Computed values

crystal	system	method	remark	result
amorphous InGaZnO4	O atom (bonded to 1 In, 2 Ga and 1 Zn; 3.65 Å from the defect) at an O vacancy holding two H (charge +2; as one H on metal and a hydroxyl; the missing O was bonded to 1 Ga and 3 Zn; nearest metals Zn at 1.8 Å, Zn at 1.9 Å, Zn at 2.7 Å, Ga at 3.1 Å and In at 3.4 Å)	HSE06 on r²SCAN geometries	such values missed their lab check; a learned potential made the glass	C_Q(¹⁷O) 3.18 MHz
amorphous In-Ga-Zn oxide (In:Ga:Zn = 1:3:6)	O atom (bonded to 1 Ga and 3 Zn at 1.87 to 2.14 Å), defect-free, quenched sample 2	r2SCAN	such values missed their lab check; a learned potential made the glass	C_Q(¹⁷O) 2.27 MHz; electric field gradient asymmetry parameter 0.03
amorphous In2O3	O atom (bonded to 4 In; 3.46 Å from the defect) at interstitial H (charge +1; as a hydroxyl; nearest metals In at 2.6 Å, In at 2.6 Å, In at 2.7 Å, In at 3.1 Å and In at 3.3 Å)	LAK on r²SCAN geometries	such values missed their lab check; a learned potential made the glass; the sign means little, as η is near 1	C_Q(¹⁷O) 1.74 MHz